crystal	symmetry	theory	result
PtIr2La4	I-42d	r2SCAN	computed band-gap energy (incl. SOC) 0.00 eV
Co2LaSi	P63/mmc	r2SCAN	lanthanum electric field gradient (V_zz) -17.6 ×10²¹ V/m²; η_Q(La) 0.00; La NQCC (absolute value) 87.8 MHz; highest La NQR frequency 18.8 MHz; cobalt electric field gradient (V_zz) 7.42 ×10²¹ V/m²; η_Q(Co) 0.00
VMnKTe3	P21/m	r²SCAN+rVV10	d_NN(Mn–Te) 2.63 angstrom; d_NN(V–Te) 2.65 angstrom; d_NN(K–Te) 3.50 angstrom
Ca5GeBi2	Pnma	r²SCAN+rVV10	conduction-band effective mass 0.74 m₀
PbCdLi6	R-3m	r2SCAN	average atomic basin volume of lithium from Bader analysis 4.1 Å³; average atomic basin volume of cadmium from Bader analysis 58.6 Å³; average atomic basin volume of lead from Bader analysis 64.0 Å³
AlRhHf	P-62m	r2SCAN	hafnium electric field gradient (V_zz) 10.3 ×10²¹ V/m²; η_Q(Hf) 0.04; Hf NQCC (absolute value) 837 MHz; highest Hf NQR frequency 179 MHz; aluminum electric field gradient (V_zz) 0.91 ×10²¹ V/m²; η_Q(Al) 0.22
Lu8Te	P-62m	r2SCAN	rigidity modulus 39.3 GPa; Young's modulus of elasticity 94.2 GPa; Poisson's ratio 0.20; crystal density 9.92 g/cm3; bulk modulus B 52.2 GPa; universal anisotropy 0.06
PtPdSi	Pnma	r2SCAN	imaginary dielectric function ε_2 (interband only) at 0.5 eV 35; imaginary dielectric function ε_2 (interband only) at 0.75 eV 26; imaginary dielectric function ε_2 (interband only) at 1 eV 29; imaginary dielectric function ε_2 (interband only) at 1.25 eV 32; imaginary dielectric function ε_2 (interband only) at 1.5 eV 28; imaginary dielectric function ε_2 (interband only) at 2 eV 22
TaNi14Si	P4/mmm	r2SCAN	tantalum electric field gradient (V_zz) -6.44 ×10²¹ V/m²; η_Q(Ta) 0.00; Ta NQCC (absolute value) 493 MHz; highest Ta NQR frequency 106 MHz; silicon electric field gradient (V_zz) -0.55 ×10²¹ V/m²; η_Q(Si) 0.00
RhU2C2	I4/mmm	r2SCAN	optical absorption per unit volume of a small spherical particle in water between 400 and 700 nm 12 μm²/μm³; optical absorption per unit volume of a small spherical particle in water between 700 and 1350 nm 4.7 μm²/μm³
Mo8Ta3	C2/m	r2SCAN	elastic stiffness C11 384 GPa; elastic stiffness C12 182 GPa; elastic stiffness C13 198 GPa; elastic stiffness C22 403 GPa; elastic stiffness C23 186 GPa; elastic stiffness C33 385 GPa
YSc2Rh3	P4/mmm	r2SCAN	DOS at the Fermi level 0.35 per eV per atom
Ti3NbIr2	Cmmm	r2SCAN	elastic stiffness C44 94.8 GPa; elastic stiffness C55 91.1 GPa; elastic stiffness C66 111 GPa
IrMnCuS4	Imma	r2SCAN	rigidity modulus 45.3 GPa; Young's modulus of elasticity 119 GPa; Poisson's ratio 0.31; crystal density 6.14 g/cm3; bulk modulus B 102 GPa; universal anisotropy 0.09
OsTe2Cl12	P-1	r²SCAN+rVV10	hole effective mass along the b axis 1.6 m₀; hole mass 13° off the ab-plane normal 46 m₀
Sn2Au2LaBa	P-3m1	r2SCAN	ε_1 at 633 nm -2.8; optical dielectric constant (imaginary part, 633 nm) 11
C20H25NO5	P1	r²SCAN+rVV10	elastic stiffness C45 -0.8 GPa; elastic stiffness C46 -1.2 GPa; elastic stiffness C56 0.2 GPa
Cs2NaCmCl6	Fm-3m	HSE06	computed direct gap E_g^dir 6.23 eV; computed band-gap energy (incl. SOC) 5.71 eV
MnNa2RbBr6	P1	r²SCAN+U+rVV10	d_NN(Mn–Br) 2.46 angstrom; d_NN(Na–Br) 2.77 angstrom; d_NN(Rb–Br) 3.41 angstrom
Ba2LiAs2	C2/m	r²SCAN+rVV10 shifted to the HSE06 gap	n at 589 nm along the indicatrix axis 42° from the crystallographic c axis 3.51; b-axis refractive index at 589 nm 3.50; refractive index at 589 nm in a direction 22° from the a axis 4.41
ScCuTlF6	C2	HSE06	computed direct gap E_g^dir 4.33 eV; computed band-gap energy (incl. SOC) 4.24 eV
CePI	C2/m	HSE06	computed VBM–CBM gap 0.81 eV
Am3GaNiS7	P63	r2SCAN	E_f -1.50 eV per atom
Pt3Hf2	I4/mmm	r2SCAN	elastic stiffness C11 270 GPa; elastic stiffness C12 194 GPa; elastic stiffness C13 136 GPa; elastic stiffness C33 341 GPa; elastic stiffness C44 59.7 GPa; elastic stiffness C66 115 GPa